Ba2 Hf1 O6 Ti1 in Fm-3m, #225 by r²SCAN => number of electrons in occupied 2p states per O atom 5.1, centre of gravity of the occupied O 2p states with respect to the top of the valence band -1.87 eV
Ba2NpO2(PO4)2 in C2/m by r2SCAN+U => cell volume per atom 15.6 Å³/atom